We ran HSE06 on r2SCAN geometries on an In atom (neighbours O at 2.09, 2.10, 2.18, 2.21, 2.26 and 2.51 Å; nearest metal Zn at 2.96 Å; 6.87 Å from the defect) at an O vacancy holding one H (charge 0; as H on metal; the missing O was bonded to 3 In and 1 Ga; nearest metals Ga at 1.8 Å, In at 2.3 Å, In at 2.5 Å, In at 2.8 Å and In at 3.5 Å) in amorphous InGaZnO_x (In/Ga/Zn molar ratio 10/1/1) (remark: not checked against measurements; a learned potential made the glass; it may ionize in a larger cell; this method's Ga and In couplings were 30 to 70% too small in two measured radicals; the isotropic part lacks core polarization; this form is never the stable one in HSE06) and found that its ¹¹⁵In Fermi contact hyperfine coupling is 149 MHz, its ¹¹⁵In hyperfine interaction along the principal axis of weakest coupling is 144 MHz, its ¹¹⁵In hyperfine coupling tensor principal component (intermediate in magnitude) is 144 MHz and its largest-magnitude principal value of the ¹¹⁵In hyperfine tensor is 159 MHz.